When SiH/C49-TiSi2(021) (Si-terminated, a < c < b) is calculated with rev-vdW-DF2, the shortest Si(adsorbate)–Si(surface) bond length is 2.57 Å, the nearest-neighbour Si_ads–Ti_surf distance is 2.67 Å and the silicon–hydrogen bond length in the adsorbate is 1.50 Å.